Computed values

ZrNCl (R-3m) by HSE06 with spin-orbit coupling → excess of the least direct gap over the band gap by HSE06 with spin-orbit coupling 0.45 eV, narrowing of HSE06's band gap by spin-orbit coupling 0.00 eV
RbAu3Se2 (P-3m1) by HSE06 with spin-orbit coupling → excess of the least direct gap over the band gap by HSE06 with spin-orbit coupling 0.47 eV, narrowing of HSE06's band gap by spin-orbit coupling 0.22 eV
Ag2BrCl (Amm2) by HSE06 with spin-orbit coupling → excess of the least direct gap over the band gap by HSE06 with spin-orbit coupling 0.45 eV, narrowing of HSE06's band gap by spin-orbit coupling 0.04 eV
Cu2ZnSiSe4 (Pc) by HSE06 with spin-orbit coupling → excess of the least direct gap over the band gap by HSE06 with spin-orbit coupling 0.00 eV, narrowing of HSE06's band gap by spin-orbit coupling 0.08 eV
HgPtS2 (C2/m) by HSE06 with spin-orbit coupling → excess of the least direct gap over the band gap by HSE06 with spin-orbit coupling 0.14 eV, narrowing of HSE06's band gap by spin-orbit coupling 0.04 eV
NaPd2S3 (P63mc) by HSE06 with spin-orbit coupling → excess of the least direct gap over the band gap by HSE06 with spin-orbit coupling 0.03 eV, narrowing of HSE06's band gap by spin-orbit coupling 0.03 eV
Pt2SeS3 (R-3m) by HSE06 with spin-orbit coupling → excess of the least direct gap over the band gap by HSE06 with spin-orbit coupling 0.26 eV, narrowing of HSE06's band gap by spin-orbit coupling -0.03 eV
InOI (Pmmn) by HSE06 with spin-orbit coupling → excess of the least direct gap over the band gap by HSE06 with spin-orbit coupling 0.13 eV, narrowing of HSE06's band gap by spin-orbit coupling 0.19 eV
ZnAl2SiP4 (P2221) by HSE06 with spin-orbit coupling → excess of the least direct gap over the band gap by HSE06 with spin-orbit coupling 0.00 eV, narrowing of HSE06's band gap by spin-orbit coupling 0.01 eV
BeCdSi2As4 (Pc) by HSE06 with spin-orbit coupling → excess of the least direct gap over the band gap by HSE06 with spin-orbit coupling 0.27 eV, narrowing of HSE06's band gap by spin-orbit coupling 0.09 eV
NH4In2I3 (P3m1) by HSE06 with spin-orbit coupling → excess of the least direct gap over the band gap by HSE06 with spin-orbit coupling 0.04 eV, narrowing of HSE06's band gap by spin-orbit coupling 0.27 eV
Tl2Se2S (Cmc21) by HSE06 with spin-orbit coupling → excess of the least direct gap over the band gap by HSE06 with spin-orbit coupling 0.33 eV, narrowing of HSE06's band gap by spin-orbit coupling 0.08 eV
GaPBr (P-3m1) by HSE06 with spin-orbit coupling → excess of the least direct gap over the band gap by HSE06 with spin-orbit coupling 0.00 eV, narrowing of HSE06's band gap by spin-orbit coupling 0.09 eV
rock salt AgBr (Fm-3m) by HSE06 with spin-orbit coupling → excess of the least direct gap over the band gap by HSE06 with spin-orbit coupling 1.81 eV, narrowing of HSE06's band gap by spin-orbit coupling 0.11 eV
AuCl (I4_1/amd) by HSE06 with spin-orbit coupling → excess of the least direct gap over the band gap by HSE06 with spin-orbit coupling 0.00 eV, narrowing of HSE06's band gap by spin-orbit coupling 0.36 eV
KCu3S2 (C2/m) by HSE06 with spin-orbit coupling → excess of the least direct gap over the band gap by HSE06 with spin-orbit coupling 0.12 eV, narrowing of HSE06's band gap by spin-orbit coupling 0.00 eV
LiPaP2 (I4_1/amd) by HSE06 with spin-orbit coupling → excess of the least direct gap over the band gap by HSE06 with spin-orbit coupling 0.64 eV, narrowing of HSE06's band gap by spin-orbit coupling 0.02 eV
NaPt2S3 (R-3m) by HSE06 with spin-orbit coupling → excess of the least direct gap over the band gap by HSE06 with spin-orbit coupling 0.00 eV, narrowing of HSE06's band gap by spin-orbit coupling 0.03 eV
NaAg2BiO4 (P2/c) by HSE06 with spin-orbit coupling → excess of the least direct gap over the band gap by HSE06 with spin-orbit coupling 0.24 eV, narrowing of HSE06's band gap by spin-orbit coupling 0.00 eV
SiI (P6_3/mmc) by HSE06 with spin-orbit coupling → excess of the least direct gap over the band gap by HSE06 with spin-orbit coupling 0.00 eV, narrowing of HSE06's band gap by spin-orbit coupling 0.31 eV
GeCl (P6_3/mmc) by HSE06 with spin-orbit coupling → excess of the least direct gap over the band gap by HSE06 with spin-orbit coupling 0.00 eV, narrowing of HSE06's band gap by spin-orbit coupling 0.09 eV
NaThMnH6 (F-43m) by HSE06 with spin-orbit coupling → excess of the least direct gap over the band gap by HSE06 with spin-orbit coupling 0.09 eV, narrowing of HSE06's band gap by spin-orbit coupling 0.01 eV
GaGeSe (P6_3mc) by HSE06 with spin-orbit coupling → excess of the least direct gap over the band gap by HSE06 with spin-orbit coupling 0.00 eV, narrowing of HSE06's band gap by spin-orbit coupling 0.04 eV
AgSb2Se3Cl (P2_1/m) by HSE06 with spin-orbit coupling → excess of the least direct gap over the band gap by HSE06 with spin-orbit coupling 0.15 eV, narrowing of HSE06's band gap by spin-orbit coupling 0.08 eV